First-principles data

monoclinic Cs3Y2PuTe6 [C2/m, #12] by r²SCAN+rVV10 -> mean Bader basin volume (Cs) 40.1 Å³, mean Bader basin volume (Y) 16.8 Å³, mean Bader basin volume (Pu) 23.6 Å³, mean Bader basin volume (Te) 49.5 Å³
tetragonal Sc2ZrNbO [P4/mmm, #123] by r2SCAN meta-GGA -> mean Bader basin volume (Sc) 12.1 Å³, mean Bader basin volume (Zr) 18.9 Å³, mean Bader basin volume (Nb) 33.1 Å³, mean Bader basin volume (O) 11.1 Å³
monoclinic Au2ZnSn2 [P21/m, #11] by r2SCAN meta-GGA -> mean Bader basin volume (Au) 23.3 Å³, mean Bader basin volume (Zn) 13.9 Å³, mean Bader basin volume (Sn) 22.3 Å³
triclinic Mn(N2H5)2(SO4)2 (manganese hydrazinium sulfate) [P-1, #2] by r²SCAN+U+rVV10 -> mean Bader basin volume (Mn) 10.2 Å³, mean Bader basin volume (N) 11.5 Å³, mean Bader basin volume (H) 2.5 Å³, mean Bader basin volume (S) 3.6 Å³, mean Bader basin volume (O) 15.8 Å³